First-principles data

r2SCAN predicts that the (111) Cr4MnCuSe8 surface in #216 (half a plane of Cr termination above Cu and, on the other side, half a plane of Cr termination above Mn) has a surface energy γ̄ (mean of top and bottom surfaces) of 0.70 J/m2 and a mean tensile surface stress τ (in-plane average) of 0.2 N/m.
r2SCAN gives the (111) surface of Ga4As3N in P-43m (ending in half a plane of Ga over 3 Ga and, on the other side, ending in half a plane of Ga over As3N) a surface energy γ̄ (mean of top and bottom surfaces) of 0.91 J/m2 and a mean tensile surface stress τ (in-plane average) of 1.5 N/m.
r2SCAN predicts that the (110) Ga2CuAgSe4 surface in #82 (AgGaSe2 termination above Se and, on the other side, Se termination above CuGa) has a surface energy γ̄ (mean of top and bottom surfaces) of 0.37 J/m2 and a mean tensile surface stress τ (in-plane average) of 0.7 N/m.
r2SCAN predicts that the (10-11) Zn3RuSc2 surface in #166 (half a plane of Sc termination above Zn and, on the other side, half a plane of Sc termination above RuZn2) has a surface energy γ̄ (mean of top and bottom surfaces) of 1.59 J/m2 and a mean tensile surface stress τ (in-plane average) of 1.3 N/m.
r2SCAN predicts that the (110) GaInCu2S4 surface in #82 (S termination above CuGa and, on the other side, CuInS2 termination above S) has a surface energy γ̄ (mean of top and bottom surfaces) of 0.53 J/m2 and a mean tensile surface stress τ (in-plane average) of 0.2 N/m.
r2SCAN gives the (001) Sc3SbO7 surface in #20 (2 O termination above ScSb and, on the other side, Sc2O3 termination above 2 O) a surface energy γ̄ (mean of top and bottom surfaces) of 1.23 J/m2, a depth of empty surface states below the conduction band minimum of 1.07 eV and a mean tensile surface stress τ (in-plane average) of 1.2 N/m.
r2SCAN gives the (10-10) SnRhU surface in #189 (Sn termination above Rh and, on the other side, SnRhU termination above Sn) a surface energy γ̄ (mean of top and bottom surfaces) of 1.24 J/m2 and a mean tensile surface stress τ (in-plane average) of 1.2 N/m.
r2SCAN predicts that the (111) antiperovskite CuCo3N surface (N termination above Co3Cu and, on the other side, Co3Cu termination above N) has a surface energy γ̄ (mean of top and bottom surfaces) of 2.02 J/m2 and a mean tensile surface stress τ (in-plane average) of 1.9 N/m.
r2SCAN gives the (10-11) surface of ScRe2 in P63/mmc (ending in Re over ScRe and, on the other side, ending in ScRe over Sc) a surface energy γ̄ (mean of top and bottom surfaces) of 2.84 J/m2 and a mean tensile surface stress τ (in-plane average) of 2.7 N/m.
r2SCAN gives the (101) W3Ta surface in #71 (W termination above W and Ta and, on the other side, W termination above Ta) a surface energy γ̄ (mean of top and bottom surfaces) of 3.95 J/m2 and a mean tensile surface stress τ (in-plane average) of 3.8 N/m.
r2SCAN gives the (010) surface of Sc6Se2S in P21/c (ending in Sc over S and, on the other side, ending in Se over Sc) a surface energy γ̄ (mean of top and bottom surfaces) of 1.27 J/m2 and a mean tensile surface stress τ (in-plane average) of 1.1 N/m.
r2SCAN gives the (110) InCu4Y surface in #216 (YCu2In termination above 2 Cu and, on the other side, 2 Cu termination above YCu2In) a surface energy γ̄ (mean of top and bottom surfaces) of 1.60 J/m2 and a mean tensile surface stress τ (in-plane average) of 1.2 N/m.
r2SCAN+rVV10 gives the (110) Zn4TeSe3 surface in #215 (Zn2Se2 termination above Zn2TeSe and, on the other side, Zn2TeSe termination above Zn2Se2) a surface energy γ̄ (mean of top and bottom surfaces) of 0.49 J/m2 and a mean tensile surface stress τ (in-plane average) of 0.4 N/m.
r2SCAN gives the (10-12) PbAgDy surface in #186 (half a plane of Ag termination above Pb) a surface energy γ̄ (mean of top and bottom surfaces) of 1.04 J/m2 and a mean tensile surface stress τ (in-plane average) of 0.8 N/m.
r2SCAN gives the (101) surface of NbP in I41md (ending in half a plane of P over Nb and, on the other side, ending in half a plane of P over P and Nb) a surface energy γ̄ (mean of top and bottom surfaces) of 2.42 J/m2 and a mean tensile surface stress τ (in-plane average) of 1.3 N/m.
r2SCAN+rVV10 predicts that the (0001) RhY6Sb2 surface in #189 (Y3Rh termination above Y3Sb2 and, on the other side, Y3Sb2 termination above Y3Rh) has a surface energy γ̄ (mean of top and bottom surfaces) of 1.29 J/m2 and a mean tensile surface stress τ (in-plane average) of 1.2 N/m.
r2SCAN gives the (101) surface of Li5La5Si4N12 in P-4b2 (ending in Li over La, N, LiSi (out of LiLaSiN2) and N and, on the other side, ending in LaN2 (out of LiLaSiN2) over LiN) a surface energy γ̄ (mean of top and bottom surfaces) of 1.29 J/m2, an offset of occupied surface levels above the VB edge of 0.21 eV, a depth of empty surface states below the conduction band minimum of 0.64 eV and a mean tensile surface stress τ (in-plane average) of 0.6 N/m.
r2SCAN gives the (10-10) surface of gamma-MoC in P-6m2 (ending in Mo over C and, on the other side, ending in C over Mo) a surface energy γ̄ (mean of top and bottom surfaces) of 3.52 J/m2 and a mean tensile surface stress τ (in-plane average) of 1.3 N/m.
r2SCAN predicts that the (001) CoZr4P surface in #124 (4 Zr termination above CoP and, on the other side, CoP termination above 4 Zr) has a surface energy γ̄ (mean of top and bottom surfaces) of 1.81 J/m2 and a mean tensile surface stress τ (in-plane average) of 0.3 N/m.
r2SCAN gives the (101) Cu3Y5 surface in #123 (Cu termination above Y and, on the other side, Cu termination above Cu) a surface energy γ̄ (mean of top and bottom surfaces) of 1.33 J/m2 and a mean tensile surface stress τ (in-plane average) of 0.5 N/m.
r2SCAN gives the (100) tetragonal Sn3Ru2 surface (half a plane of Sn termination above Sn and 2 Ru) a surface energy γ̄ (mean of top and bottom surfaces) of 1.82 J/m2 and a mean tensile surface stress τ (in-plane average) of 1.9 N/m.
r2SCAN+rVV10 gives the (0001) facet of tungsten sulfoselenide (WSeS) in #187 (Se termination above W and, on the other side, S termination above W) a surface energy γ̄ (mean of top and bottom surfaces) of 0.20 J/m2, an E_cleav of 24.8 meV Å⁻² and a mean tensile surface stress τ (in-plane average) of 0.0 N/m.
r2SCAN+rVV10 gives the (01-12) surface of Bi2Se in P-3m1 (ending in Bi over Bi and Bi and, on the other side, ending in Se over Bi) a surface energy γ̄ (mean of top and bottom surfaces) of 0.52 J/m2 and a mean tensile surface stress τ (in-plane average) of 0.2 N/m.
r2SCAN+rVV10 gives the (110) GaCd2AgSe4 surface in #121 (AgGaSe2 termination above Se and, on the other side, Se termination above 2 Cd) a surface energy γ̄ (mean of top and bottom surfaces) of 0.48 J/m2 and a mean tensile surface stress τ (in-plane average) of 0.5 N/m.